Calculated properties

CCSD(T) with measured sublimation enthalpies run on reaction IrCl(CO)3(g) + 1/2 SiH4(g) → Ir(s) + 1/2 SiCl2(g) + 3 CO(g) + H2(g) finished: enthalpy of reaction at 298 K = 1.27 eV
ωB97M(2) with measured sublimation enthalpies run on the reaction Ru(Me-amd)2(CO)2(g) + 4 O2(g) → Ru(s) + 4 CO2(g) + 4 HCN(g) + 2 CO(g) + 7 H2(g), Me-amd: N,N'-dimethylacetamidinate (remark: the same calculation in ωB97M-V missed its lab check) finished: enthalpy of reaction at 298 K = -9.57 eV
ωB97M-V with measured sublimation enthalpies run on reaction of Rh(CH2CHCH2)3 vapor with 9 equiv of NH3 gas yielding solid rhodium, 9 equiv of HCN gas and 33/2 equiv of H2 gas (remark: this method missed its lab check) finished: enthalpy of reaction at 298 K = 14.80 eV
CCSD(T) with measured sublimation enthalpies run on reaction Mo(CH2CHCH2)4(g) + 2 chd(g) → Mo(s) + 2 C6H6(g) + 4 CH3CHCH2(g), chd: 1,3-cyclohexadiene finished: enthalpy of reaction at 298 K = -2.98 eV
ωB97M-V with measured sublimation enthalpies and rev-vdW-DF2's formation energy of the solid run on reaction of gaseous Mo(CO)6 with 2 SiH4(g) to give solid MoSi2, 6 CO(g) and 4 H2(g) (remark: this method missed its lab check) finished: enthalpy of reaction at 298 K = 0.44 eV